First-principles data

Q: What does DFT (r2SCAN) give for SrAu$_4$In$_6$ in I$\bar{4}$2m?
A: The mean atomic volume is 25.3 A^3/atom.

Q: What does r2SCAN+U give for KMgUCl$_6$ in P$\bar{3}$1c?
A: The effective mass of electrons in the (001) plane is 7.4 m_0.